Simulation summary

| crystal | space group | functional | reflectivity for light of wavelength 450 nm [%] | reflectivity for light of wavelength 550 nm [%] | reflectivity for light of wavelength 633 nm [%] | reflectivity for light of wavelength 650 nm [%] |
|---|---|---|---|---|---|---|
| orthorhombic SrRuAl4 | Pmma, No. 51 | r2SCAN | 49 | 49 | 45 | 44 |
| monoclinic SrNi3Cu9 | C2/m, No. 12 | r2SCAN | 56 | 58 | 61 | 61 |
| monoclinic Ag2Au3Zn2 | C2/m, No. 12 | r2SCAN | 61 | 77 | 86 | 87 |
| orthorhombic CaMg2Ru | Cmcm, No. 63 | r2SCAN | 60 | 60 | 56 | 56 |
| rhombohedral Sc8P3OS4 | R-3m, No. 166 | r2SCAN | 25 | 19 | 18 | 23 |
| tetragonal Mg5PdZn4 | P4/mmm, No. 123 | r2SCAN | 78 | 84 | 86 | 86 |
| orthorhombic TiIr6Zn5 | Cmmm, No. 65 | r2SCAN | 51 | 47 | 45 | 45 |
| rhombohedral Ag6Ga | R-3, No. 148 | r2SCAN | 66 | 85 | 88 | 89 |
| trigonal KThPt2Sb2 | P-3m1, No. 164 | r2SCAN+rVV10 | 26 | 42 | 52 | 51 |
| monoclinic PdBr3F | C2/m, No. 12 | r2SCAN | 31 | 36 | 38 | 39 |
| cubic Ca4Ir7As6 | Im-3m, No. 229 | r2SCAN | 51 | 47 | 50 | 51 |
| ScHfCo2Al4 | Amm2 | r2SCAN | 54 | 54 | 52 | 52 |
| MgZrInAl | Pmmm | r2SCAN | 51 | 54 | 53 | 52 |
| Mg2In7 | P-31m | r2SCAN | 89 | 88 | 87 | 87 |
| monoclinic Nb6C5 | - | r2SCAN | 51 | 58 | 60 | 60 |
| rhombohedral Sc2Ru3Zn | R-3m, No. 166 | r2SCAN | 61 | 61 | 64 | 64 |